Relaxed structures from a DFT study of S on C's site at the Si core of the 30° Shockley partial in SiC (F-43m)

They can include metastable forms and reference structures, such as a clean host or a free molecule. Learned potentials proposed many of the starting structures, and made any amorphous part.

The defect in the dipole's cell (C287SSi288), relaxed in r2SCAN:
576
Lattice="16.4965 -15.1155 0.7512 15.6266 15.1155 -0.6638 0 0 12.3218" pbc="T T T"
C 9.611 7.215 -0.261
Si 20.329 5.36 -0.175
C 20.318 7.234 -0.179
Si 11.404 7.846 -0.184
Si 22.088 7.866 -0.234
C 11.426 9.744 -0.163
C 16.848 2.199 -0.057
Si 13.269 2.824 -0.089
Si 18.603 2.839 -0.083
C 13.221 4.709 -0.141
C 18.567 4.72 -0.131
Si 14.999 5.338 -0.124
C 14.985 7.225 -0.134
Si 16.763 7.853 -0.133
C 16.77 9.739 -0.107
Si 13.221 10.367 -0.107
Si 18.546 10.365 -0.127
C 18.569 12.249 -0.074
Si 11.667 0.299 0.045
Si 16.927 0.315 0.032
C 13.271 12.26 -0.038
Si 15.071 12.898 -0.021
C 9.974 -0.365 0.118
C 13.501 -2.836 0.17
Si 9.989 -2.252 0.231
Si 20.626 -2.205 0.202
Si 22.106 0.432 0.174
C 22.519 -5.359 0.336
C 6.462 -5.389 0.449
Si 8.252 -4.813 0.364
Si 24.323 -4.748 0.427
C 8.273 -2.994 0.36
C 24.341 -2.831 0.404
Si 4.707 -2.233 0.546
Si 26.164 -2.189 0.665
C 4.736 -0.338 0.658
Si 3.051 0.319 0.743
C 31.689 -0.321 0.841
C 26.302 -0.293 0.936
Si 29.939 0.317 0.894
C 3.238 2.209 0.914
Si 5.061 2.817 0.978
Si 26.524 2.897 1.129
C 5.099 4.708 1.064
C 24.749 2.341 1.244
C 26.543 4.766 1.161
Si 6.908 5.308 1.198
C 7.369 -0.502 1.26
C 8.786 2.141 1.321
C 10.526 4.695 1.335
Si 22.99 5.395 1.279
C 22.981 7.259 1.288
Si 8.716 7.846 1.26
Si 10.567 2.804 1.389
Si 21.247 2.877 1.417
C 15.899 4.713 1.424
C 21.226 4.746 1.359
Si 12.313 5.33 1.384
Si 17.67 5.344 1.411
C 12.304 7.222 1.368
C 17.654 7.227 1.402
Si 14.092 7.849 1.404
Si 19.427 7.857 1.373
C 14.107 9.741 1.431
C 19.428 9.736 1.394
Si 15.892 10.37 1.444
C 23.086 -0.32 1.526
C 14.177 2.195 1.474
C 19.504 2.212 1.462
Si 15.946 2.828 1.472
C 15.935 12.26 1.506
Si 17.722 12.896 1.494
C 12.523 -0.326 1.623
C 17.83 -0.319 1.591
Si 9.002 0.267 1.574
Si 14.277 0.309 1.586
Si 19.568 0.327 1.575
Si 24.734 0.523 1.593
C 14.403 -12.902 1.687
Si 16.189 -12.27 1.669
C 16.231 -10.381 1.73
Si 18.02 -9.755 1.745
Si 16.221 -4.719 1.745
C 16.171 -2.834 1.695
Si 12.611 -2.209 1.71
Si 17.94 -2.208 1.695
Si 12.691 -9.734 1.775
C 12.69 -7.855 1.795
C 18.032 -7.865 1.77
Si 14.466 -7.229 1.767
Si 19.822 -7.243 1.809
C 19.811 -5.351 1.791
C 14.446 -5.347 1.756
Si 10.888 -4.732 1.817
Si 21.599 -4.731 1.847
C 10.855 -2.853 1.783
C 21.557 -2.833 1.782
Si 7.359 -2.302 1.841
Si 23.334 -2.188 1.828
C 23.419 -7.9 1.931
Si 9.134 -7.243 1.893
C 9.124 -5.377 1.907
C 25.23 -5.361 1.993
Si 5.574 -4.76 2.005
C 5.589 -2.891 2.035
Si 27.032 -4.742 2.121
Si 5.8 0.273 2.114
C 27.07 -2.842 2.194
Si 28.89 -2.221 2.262
C 2.193 -0.325 2.275
Si 0.449 0.317 2.324
C 29.033 -0.323 2.408
Si 27.302 0.322 2.495
C 5.99 2.151 2.508
C 27.378 2.224 2.635
Si 25.659 5.39 2.725
Si 7.819 2.74 2.786
Si 23.885 2.953 2.816
C 7.815 4.656 2.773
C 23.873 4.802 2.805
Si 9.609 5.31 2.85
C 9.613 7.215 2.822
Si 22.09 7.874 2.845
C 22.158 2.231 2.935
C 13.218 4.706 2.94
C 18.567 4.724 2.949
Si 20.329 5.365 2.908
C 14.986 7.225 2.946
C 20.319 7.241 2.901
Si 11.405 7.847 2.898
Si 16.764 7.855 2.947
C 11.425 9.745 2.919
C 11.482 2.18 2.971
C 16.848 2.201 3.024
Si 13.262 2.818 2.993
Si 18.603 2.842 2.998
Si 14.997 5.337 2.957
C 16.777 9.744 2.972
Si 13.219 10.368 2.974
Si 18.556 10.372 2.952
C 13.264 12.262 3.045
C 18.601 12.262 3.004
C 15.185 -0.321 3.132
C 20.48 -0.31 3.123
Si 11.584 0.3 3.137
Si 16.931 0.315 3.117
Si 22.211 0.338 3.071
Si 15.061 12.897 3.061
C 17.061 -12.903 3.198
Si 13.532 -12.263 3.246
Si 18.859 -12.274 3.213
C 13.511 -2.841 3.25
Si 15.27 -2.204 3.223
C 9.79 -0.345 3.218
C 13.567 -10.375 3.299
C 18.906 -10.384 3.286
Si 20.704 -9.766 3.344
Si 15.348 -9.747 3.28
C 15.354 -7.861 3.303
Si 11.802 -7.232 3.348
Si 17.137 -7.234 3.307
C 11.785 -5.357 3.342
C 17.121 -5.347 3.295
Si 13.553 -4.721 3.297
Si 18.901 -4.721 3.313
C 18.853 -2.834 3.258
Si 9.945 -2.219 3.316
Si 20.622 -2.198 3.282
C 10.031 -7.864 3.405
C 20.723 -7.869 3.363
Si 22.519 -7.248 3.441
C 22.525 -5.339 3.411
C 24.334 -2.76 3.431
C 6.454 -5.37 3.53
Si 8.217 -4.732 3.451
Si 24.319 -4.693 3.487
C 8.179 -2.817 3.452
Si 4.768 -2.241 3.622
Si 26.182 -2.191 3.734
C 4.949 -0.349 3.714
Si 3.151 0.304 3.805
C 31.66 -0.322 3.924
C 26.426 -0.319 4.036
Si 29.915 0.319 3.979
Si 24.78 0.526 3.952
C 3.263 2.198 3.987
Si 5.077 2.809 4.05
C 5.106 4.706 4.136
Si 26.539 2.906 4.21
C 26.55 4.773 4.242
C 24.782 2.343 4.327
Si 6.91 5.312 4.273
Si 8.713 7.862 4.332
C 8.752 2.122 4.421
C 10.519 4.685 4.418
C 21.225 4.742 4.434
Si 22.985 5.399 4.362
C 12.304 7.219 4.448
C 22.979 7.263 4.367
C 19.503 2.211 4.538
Si 10.554 2.79 4.477
Si 21.254 2.863 4.472
C 15.899 4.714 4.504
Si 12.311 5.325 4.465
Si 17.67 5.346 4.49
C 17.653 7.229 4.482
Si 14.092 7.848 4.484
Si 19.425 7.859 4.453
C 14.108 9.74 4.51
C 19.425 9.736 4.478
Si 15.894 10.369 4.523
C 23.203 -0.273 4.6
Si 14.279 0.309 4.648
Si 19.577 0.322 4.641
C 14.178 2.195 4.552
Si 15.945 2.828 4.551
C 15.937 12.26 4.58
Si 17.725 12.898 4.565
Si 16.184 -12.268 4.749
C 12.53 -0.329 4.671
C 17.83 -0.315 4.671
C 14.397 -12.901 4.767
C 16.23 -10.379 4.811
Si 18.019 -9.75 4.825
Si 14.468 -7.227 4.849
C 14.447 -5.345 4.839
Si 16.222 -4.718 4.827
C 10.856 -2.858 4.838
C 16.172 -2.833 4.778
Si 12.61 -2.213 4.778
Si 17.941 -2.201 4.775
Si 8.931 0.259 4.826
Si 12.695 -9.73 4.856
C 12.692 -7.852 4.878
C 18.034 -7.86 4.85
Si 19.824 -7.236 4.889
C 19.818 -5.342 4.872
Si 10.889 -4.735 4.883
Si 21.61 -4.709 4.922
C 21.577 -2.811 4.856
Si 23.365 -2.151 4.893
C 23.42 -7.892 5.008
Si 9.134 -7.244 4.953
C 9.125 -5.38 4.953
C 25.224 -5.337 5.06
Si 5.571 -4.764 5.097
C 5.577 -2.899 5.148
Si 7.337 -2.295 5.102
Si 27.028 -4.736 5.202
C 27.065 -2.839 5.282
Si 28.883 -2.213 5.347
C 2.206 -0.322 5.318
Si 0.457 0.317 5.377
Si 5.722 0.291 5.368
C 29.018 -0.316 5.509
Si 27.27 0.338 5.581
C 5.957 2.176 5.606
C 7.341 -0.49 5.683
C 27.382 2.232 5.718
Si 25.655 5.396 5.802
Si 7.799 2.756 5.875
Si 23.888 2.924 5.868
C 7.809 4.666 5.853
C 23.877 4.789 5.877
Si 9.607 5.314 5.928
C 9.612 7.22 5.895
Si 22.087 7.869 5.925
C 11.499 2.182 6.05
C 22.153 2.243 5.999
C 13.222 4.709 6.021
C 18.565 4.724 6.027
Si 14.999 5.339 6.038
Si 20.326 5.367 5.977
C 14.985 7.226 6.027
C 20.316 7.239 5.979
Si 11.405 7.848 5.975
Si 16.763 7.854 6.028
C 11.427 9.745 5.995
Si 18.547 10.366 6.034
Si 22.24 0.361 6.076
C 16.845 2.201 6.102
Si 13.269 2.824 6.072
Si 18.6 2.842 6.07
C 16.771 9.74 6.054
Si 13.222 10.367 6.052
C 13.272 12.26 6.12
C 18.569 12.25 6.087
Si 15.072 12.898 6.139
C 15.169 -0.319 6.214
C 20.498 -0.302 6.174
Si 11.667 0.298 6.206
Si 16.923 0.317 6.19
C 17.065 -12.903 6.272
Si 13.534 -12.261 6.328
Si 18.864 -12.274 6.287
C 13.501 -2.836 6.331
C 18.859 -2.829 6.336
Si 15.264 -2.203 6.304
Si 20.629 -2.185 6.345
C 9.974 -0.365 6.279
C 13.569 -10.373 6.38
C 18.908 -10.384 6.36
Si 20.707 -9.768 6.42
Si 15.35 -9.745 6.361
C 15.357 -7.859 6.384
C 20.724 -7.871 6.442
Si 11.799 -7.226 6.428
Si 17.139 -7.232 6.387
C 11.777 -5.349 6.423
C 17.124 -5.345 6.374
Si 13.549 -4.717 6.378
Si 18.904 -4.717 6.394
Si 9.99 -2.251 6.392
C 10.023 -7.848 6.485
Si 22.519 -7.246 6.521
C 22.524 -5.336 6.49
Si 8.252 -4.811 6.525
C 8.274 -2.993 6.521
C 24.328 -2.759 6.514
C 6.462 -5.386 6.609
Si 24.315 -4.689 6.562
Si 4.707 -2.232 6.707
Si 26.156 -2.181 6.81
C 4.737 -0.337 6.819
Si 3.051 0.32 6.903
C 31.693 -0.321 6.998
Si 29.946 0.319 7.044
C 26.325 -0.287 7.087
C 3.238 2.21 7.075
Si 5.061 2.819 7.138
C 5.1 4.71 7.224
Si 26.53 2.905 7.278
C 26.546 4.772 7.32
C 7.369 -0.502 7.421
C 24.751 2.36 7.389
Si 6.908 5.311 7.356
Si 22.987 5.405 7.43
C 22.981 7.266 7.448
Si 8.714 7.855 7.409
C 8.786 2.142 7.482
Si 10.567 2.805 7.55
Si 21.243 2.886 7.524
C 10.526 4.696 7.494
C 21.224 4.756 7.507
Si 12.314 5.331 7.545
C 12.304 7.223 7.529
Si 19.428 7.858 7.533
C 23.1 -0.293 7.626
C 14.178 2.196 7.636
C 19.502 2.218 7.612
Si 15.946 2.828 7.632
C 15.899 4.714 7.585
Si 17.671 5.344 7.57
C 17.655 7.228 7.563
Si 14.092 7.85 7.566
C 14.106 9.742 7.592
C 19.428 9.736 7.556
Si 15.892 10.37 7.606
C 17.833 -0.314 7.743
Si 9.002 0.267 7.735
Si 14.278 0.31 7.747
Si 19.574 0.332 7.685
Si 24.75 0.535 7.671
C 15.935 12.261 7.667
Si 17.722 12.896 7.655
C 14.405 -12.9 7.845
Si 16.191 -12.269 7.829
C 12.524 -0.326 7.784
C 16.233 -10.38 7.89
Si 18.021 -9.753 7.905
Si 12.694 -9.73 7.934
C 18.034 -7.863 7.931
Si 14.468 -7.227 7.927
C 14.448 -5.345 7.917
Si 16.224 -4.716 7.905
C 10.856 -2.852 7.944
C 16.175 -2.832 7.856
C 21.565 -2.821 7.938
Si 12.611 -2.209 7.871
Si 17.945 -2.203 7.852
C 12.692 -7.853 7.956
Si 19.825 -7.239 7.969
C 19.816 -5.346 7.952
Si 10.889 -4.731 7.977
Si 21.604 -4.721 8.002
Si 7.36 -2.302 8.002
Si 23.338 -2.168 7.965
C 23.419 -7.895 8.088
Si 9.135 -7.24 8.051
C 9.124 -5.375 8.068
C 25.228 -5.347 8.133
Si 5.574 -4.76 8.166
C 5.589 -2.89 8.196
Si 27.031 -4.737 8.275
C 27.069 -2.836 8.347
Si 5.799 0.273 8.275
Si 28.893 -2.222 8.419
C 2.193 -0.325 8.436
Si 0.448 0.317 8.484
C 29.055 -0.325 8.562
Si 27.339 0.323 8.626
C 5.99 2.151 8.668
C 27.38 2.228 8.792
Si 7.818 2.74 8.946
C 7.814 4.657 8.932
Si 25.663 5.4 8.88
Si 22.081 0.465 8.957
Si 23.886 2.982 8.951
C 23.875 4.818 8.96
Si 9.608 5.311 9.007
C 9.611 7.217 8.976
Si 22.091 7.875 9.006
C 11.482 2.181 9.132
C 22.145 2.292 9.072
Si 18.605 2.843 9.15
C 13.218 4.706 9.101
C 18.569 4.723 9.109
Si 14.998 5.337 9.118
Si 20.331 5.363 9.064
C 14.986 7.225 9.108
C 20.32 7.24 9.062
Si 11.403 7.849 9.057
Si 16.765 7.855 9.109
C 11.422 9.748 9.077
C 16.777 9.743 9.134
Si 13.217 10.369 9.135
Si 18.557 10.371 9.114
C 16.851 2.202 9.183
Si 13.263 2.819 9.154
C 13.261 12.264 9.206
C 18.601 12.261 9.166
Si 15.061 12.898 9.222
C 15.189 -0.32 9.292
C 20.466 -0.305 9.265
Si 11.585 0.301 9.298
Si 16.936 0.317 9.272
C 17.061 -12.903 9.359
Si 13.538 -12.26 9.405
Si 18.859 -12.275 9.373
C 18.906 -10.386 9.446
Si 15.351 -9.745 9.44
C 13.513 -2.839 9.411
C 18.861 -2.831 9.419
Si 15.273 -2.203 9.383
Si 20.629 -2.198 9.431
C 9.791 -0.344 9.379
C 13.569 -10.372 9.459
Si 20.703 -9.768 9.505
C 15.356 -7.859 9.464
C 20.721 -7.873 9.524
Si 11.805 -7.228 9.508
Si 17.138 -7.233 9.467
C 11.787 -5.354 9.502
C 17.123 -5.345 9.455
Si 13.554 -4.719 9.458
Si 18.903 -4.72 9.472
Si 9.945 -2.218 9.477
C 10.032 -7.858 9.565
Si 22.517 -7.255 9.599
C 22.522 -5.349 9.566
Si 8.217 -4.731 9.612
Si 24.323 -4.726 9.639
C 8.179 -2.816 9.613
C 24.346 -2.788 9.587
C 6.455 -5.37 9.691
Si 4.768 -2.241 9.783
Si 26.192 -2.2 9.891
C 4.948 -0.349 9.875
Si 3.15 0.304 9.966
Si 24.987 0.641 9.959
C 31.661 -0.322 10.087
Si 29.918 0.319 10.144
C 3.261 2.197 10.149
C 26.485 -0.326 10.189
Si 5.076 2.807 10.211
C 5.105 4.703 10.297
Si 26.561 2.933 10.373
C 26.554 4.787 10.402
Si 6.909 5.308 10.434
C 24.788 2.372 10.476
Si 22.986 5.399 10.525
C 22.98 7.261 10.529
Si 8.715 7.849 10.494
C 8.751 2.123 10.582
Si 10.553 2.791 10.637
Si 21.244 2.87 10.636
C 10.518 4.687 10.577
C 21.226 4.742 10.598
Si 12.31 5.325 10.626
C 12.302 7.22 10.609
C 17.654 7.227 10.644
Si 14.091 7.848 10.645
Si 19.427 7.855 10.615
C 19.426 9.733 10.64
C 14.18 2.195 10.713
C 19.504 2.212 10.699
Si 15.948 2.827 10.712
C 15.901 4.713 10.665
Si 17.672 5.344 10.651
C 14.106 9.74 10.671
Si 15.893 10.369 10.684
C 15.936 12.26 10.741
Si 17.724 12.897 10.726
C 12.531 -0.328 10.832
C 17.834 -0.315 10.83
S 23.229 -0.308 10.771
Si 14.282 0.309 10.809
Si 19.573 0.33 10.796
C 14.395 -12.901 10.928
Si 16.184 -12.269 10.911
C 16.175 -2.832 10.939
Si 12.611 -2.212 10.938
Si 17.945 -2.202 10.935
C 16.229 -10.38 10.972
Si 18.018 -9.753 10.986
Si 12.702 -9.723 11.017
C 18.03 -7.865 11.011
C 12.694 -7.848 11.039
Si 14.47 -7.225 11.01
C 19.81 -5.354 11.034
C 14.448 -5.344 11
Si 10.89 -4.735 11.044
Si 16.223 -4.717 10.988
C 10.856 -2.857 10.999
C 21.567 -2.845 11.027
Si 8.931 0.26 10.986
Si 9.135 -7.244 11.114
Si 19.82 -7.248 11.051
C 9.125 -5.38 11.114
Si 21.6 -4.751 11.085
Si 23.403 -2.499 11.13
C 23.419 -7.899 11.169
C 25.227 -5.355 11.226
Si 5.571 -4.765 11.258
C 5.577 -2.9 11.309
Si 7.337 -2.295 11.263
Si 27.028 -4.743 11.365
C 27.061 -2.839 11.446
Si 28.884 -2.214 11.512
C 2.204 -0.323 11.481
Si 0.455 0.316 11.541
Si 5.722 0.29 11.529
C 29.019 -0.316 11.678
C 7.341 -0.491 11.844
Si 27.275 0.339 11.766
C 5.957 2.174 11.768
C 27.379 2.235 11.882
Si 7.799 2.754 12.037
C 7.809 4.664 12.015
C 23.877 4.778 12.039
Si 25.656 5.396 11.968
Si 23.894 2.914 12.05
Si 9.606 5.311 12.091
C 11.499 2.182 12.21
C 22.144 2.253 12.179
C 17.063 -12.904 12.434
Si 18.862 -12.277 12.448
C 15.172 -0.32 12.375
C 20.462 -0.315 12.353
Si 13.535 -12.261 12.492
C 13.568 -10.374 12.542
C 18.906 -10.388 12.522
Si 15.35 -9.746 12.523
C 15.356 -7.861 12.545
Si 17.137 -7.234 12.548
C 17.121 -5.348 12.536
Si 13.548 -4.718 12.539
C 18.857 -2.835 12.499
Si 15.265 -2.204 12.464
Si 20.704 -9.774 12.581
C 20.72 -7.879 12.603
C 10.022 -7.85 12.647
Si 11.799 -7.227 12.59
C 11.777 -5.35 12.584
Si 18.9 -4.724 12.557
Si 22.515 -7.264 12.686
